Simulation summary

With r2SCAN+U, we obtain for CaMnSnO4 (Pnma) a shear elastic modulus of 43 GPa and a Young's modulus of 113 GPa.
Calculations on Sr4Ga6O12Te (I-43m) with DFT-r2SCAN yield a shear elastic modulus of 23 GPa and a Young's modulus of 63 GPa.
Calculations on Cr2VSi (P4_2/mmc) with DFT-r2SCAN yield a shear elastic modulus of 160 GPa and a Young's modulus of 395 GPa.
Calculations on Ba3Ti2O6 (I4/mmm) with DFT-PBEsol yield a shear elastic modulus of 56 GPa and a Young's modulus of 144 GPa.
With r2SCAN+rVV10, we obtain for LaLiSb (P-6m2) a shear elastic modulus of 40 GPa and a Young's modulus of 96 GPa.
Calculations on Mn11Pd21 (P4/mmm) with DFT-r2SCAN yield a shear elastic modulus of 60 GPa and a Young's modulus of 158 GPa.
With DFT-r2SCAN, we obtain for Ruddlesden-Popper Ba2SnO4 (I4/mmm) a shear elastic modulus of 56 GPa and a Young's modulus of 143 GPa.
Calculations on AlCo10B3 (Fm-3m) with DFT-r2SCAN yield a shear elastic modulus of 82 GPa and a Young's modulus of 220 GPa.
Calculations on DyCu2Ge2 (I4/mmm) with DFT-PBEsol yield a shear elastic modulus of 61 GPa and a Young's modulus of 156 GPa.
Calculations on Al2Fe4Y3 (P-1) with DFT-r2SCAN yield a shear elastic modulus of 53 GPa and a Young's modulus of 131 GPa.
With r2SCAN+U, we obtain for double perovskite FeCa2SbO6 a shear elastic modulus of 90 GPa and a Young's modulus of 231 GPa.
Calculations on In2Au (Fm-3m) with r2SCAN+rVV10 yield a shear elastic modulus of 24 GPa and a Young's modulus of 66 GPa.